First-principles data

Ag3MgF6 in P21/c / r2SCAN / theoretical density 5.75 g/cm³ / energy relative to the most stable decomposition products 28 meV/atom / cohesive energy per atom 3.55 eV per atom
Hf5CuSb3 in P63/mcm / r2SCAN / modulus of elasticity in shear 73 GPa / modulus of elasticity 185 GPa
hexagonal Cu$_{5}$Si in P-62m / PBEsol / ΔH$_{f}$ -0.1 eV per atom
orthorhombic MnFeB(111) in Fmmm / r2SCAN / γ$_{surf}$ 2.5 J m-2
rhombohedral RbInO$_{2}$ in R-3m / HSE06 / calculated band gap 3.7 eV
tetragonal Nb$_{5}$Ge$_{3}$ / r2SCAN / cell volume per atom 17 Å³/atom
Cu5Al in C2/m / r2SCAN / theoretical density 8.06 g/cm³ / energy relative to the most stable decomposition products 8 meV/atom / cohesive energy per atom 3.97 eV per atom / N(E$_{F}$) 0.30 per eV per atom
orthorhombic CsYCdTe$_{3}$ in Cmcm / HSE06 / calculated direct gap E$_{g}$^dir 2.33 eV / calculated band gap including spin-orbit coupling 2.04 eV
trigonal Zn$_{2}$Mn$_{2}$Nb$_{2}$O$_{9}$ in P-3c1 / HSE06 / net magnetization 0.0 μB per atom
trigonal Zn$_{4}$Ta$_{2}$O$_{9}$ in P-3c1 / r2SCAN / net magnetization 0.0 μB per atom
LiPrW2O8 in P-1, neutral W vacancy, W-rich / r2SCAN / energy of formation 13.0 eV
monoclinic CuPt$_{2}$Se$_{4}$ in P2/m / r2SCAN+rVV10 / cell volume per atom 20 Å³/atom
monoclinic Zr$_{3}$SnMo$_{8}$O$_{32}$ in C2 / r2SCANh / net magnetization 0.0 μB per atom
rhombohedral SrHfAs$_{2}$ in R-3m / r2SCAN+rVV10 / net magnetization 0.0 μB per atom
HgCdSeS in R3m, (01-15) surface / r2SCAN+rVV10 (remark: may be polar) / γ$_{surf}$ 0.5 J m-2
MgCd2MnTe4 in Pmm2 / r2SCAN / cell volume per atom 34 Å³/atom